PBEsol run on Al3Cu2Ag (space group P2/m), (110) surface, 4.8 Å film (remark: doubtful) finished: work function = 4.50 eV
PBEsol run on Ag2CuSn (space group P21/m), (100) surface, 9.8 Å film finished: work function = 4.46 eV
r2SCAN run on gamma-MoC (space group P-6m2), (11-20) surface, 8.7 Å film finished: work function = 4.26 eV; vs expt.: MoC (phase not stated): work function = 3.8 eV
PBE run on monteponite (cadmium(II) oxide), (110) surface, 11.8 Å film finished: work function = 4.93 eV
PBEsol run on SnCu2Ag (space group Pmn21), (100) surface, 4.4 Å film finished: work function = 4.64 eV
PBEsol run on TaNbCN (space group R-3m), (11-20) surface, 7.8 Å film finished: work function = 3.97 eV
LDA run on dinickel boride (space group I4/mcm), (101) surface, 6.5 Å film finished: work function = 5.07 eV
PBEsol run on L11 CuNi (space group R-3m), (10-10) surface, 4.3 Å film finished: work function = 4.96 eV
LDA+SOC run on Pd (space group Fm-3m), (001) surface, 9.7 Å film finished: work function = 5.47 eV; vs expt.: Pd (Fm-3m): work function = 5 eV (polycrystal, preferred literature value)
MS2 run on ferrous iodide, sheet, under +0.5% of biaxial strain in its plane (remark: not the ground state) finished: work function = 5.23 eV
optB88-vdW run on RuCo, (001) film, about 12 Å thick finished: work function = 4.94 eV
optB88-vdW run on ZrCuSiAs (space group P4/nmm), (100) surface, 9.1 Å film finished: work function = 4.51 eV
PBE run on FeB-type titanium monosilicide, (010) surface, 3.6 Å film finished: work function = 4.26 eV
PBE run on copper(II) telluride, substitutional Cl impurity at the Te site (Cl(Te)) in a sheet, 6.25% Cl (remark: doubtful) finished: work function = 4.52 eV
PBE run on anti-NiAs-type niobium mononitride, (10-10) surface, 5.1 Å film finished: work function = 3.39 eV; vs expt.: NbN (phase not stated): work function = 3.92 eV
LDA run on stannous oxide, substitutional F impurity at the O site (F(O)) in a sheet, 5.56% F (remark: doubtful) finished: work function = 3.04 eV